DFT results

C-doped GaP (F-43m, 6.25% of Ga sites substituted, 1.5×10²¹ cm⁻³), periodic array of neutral dopants, at the undoped r2SCAN lattice, no spin-orbit coupling by TASK on r2SCAN geometries (remark: not checked against measurements) -> theoretical minority-spin in-gap impurity band centroid above the valence band edge 1.87 eV, theoretical E_min − E_V for the minority-spin impurity band in the band gap 1.36 eV, theoretical minority-spin in-gap impurity band maximum above the valence band edge 2.02 eV, minority-spin in-gap impurity band filling 16 %, proportion of the impurity-induced minority-spin gap states residing on carbon 20 %, proportion of the impurity-induced minority-spin gap states on the carbon atom's nearest neighbours 36 %
AlN (P63mc) with Ge on 1.39% of the Al sites (6.7×10²⁰ cm⁻³), periodic array of neutral dopants, at the undoped r2SCAN lattice, no spin-orbit coupling by r2SCAN (remark: not checked against measurements) -> theoretical minority-spin in-gap impurity band centroid above the valence band edge 4.67 eV, theoretical E_min − E_V for the minority-spin impurity band in the band gap 4.45 eV, theoretical minority-spin in-gap impurity band maximum above the valence band edge 4.73 eV, minority-spin in-gap impurity band filling 0.0 %, proportion of the impurity-induced minority-spin gap states residing on germanium 33 %, proportion of the impurity-induced minority-spin gap states on the germanium atom's nearest neighbours 45 %
3C-SiC (F-43m) with Be on 3.12% of the Si sites (1.5×10²¹ cm⁻³), periodic array of neutral dopants, at the undoped r2SCAN lattice, site symmetry 3m, no spin-orbit coupling by TASK on r2SCAN geometries (remark: not checked against measurements; another form is close in energy, and other methods may prefer it; its carriers are neither clearly free nor bound; the valence band edge is ill-defined) -> theoretical minority-spin in-gap impurity band centroid above the valence band edge 0.67 eV, theoretical E_min − E_V for the minority-spin impurity band in the band gap 0.37 eV, theoretical minority-spin in-gap impurity band maximum above the valence band edge 0.87 eV, minority-spin in-gap impurity band filling 0.0 %, proportion of the impurity-induced minority-spin gap states residing on beryllium 5 %, proportion of the impurity-induced minority-spin gap states on the beryllium atom's nearest neighbours 47 %
HfS₂ in space group P-3m1 doped to 3.1×10²⁰ cm⁻³ with V on the Hf sublattice (2.08% of sites), bulk layered crystal, periodic array of neutral dopants, at the undoped r2SCAN+rVV10 lattice, no spin-orbit coupling by LAK on r2SCAN+rVV10 geometries (remark: not checked against measurements) -> theoretical minority-spin in-gap impurity band centroid above the valence band edge 1.40 eV, theoretical E_min − E_V for the minority-spin impurity band in the band gap 1.35 eV, theoretical minority-spin in-gap impurity band maximum above the valence band edge 1.45 eV, minority-spin in-gap impurity band filling 0.0 %, proportion of the impurity-induced minority-spin gap states residing on vanadium 77 %, proportion of the impurity-induced minority-spin gap states on the vanadium atom's nearest neighbours 9 %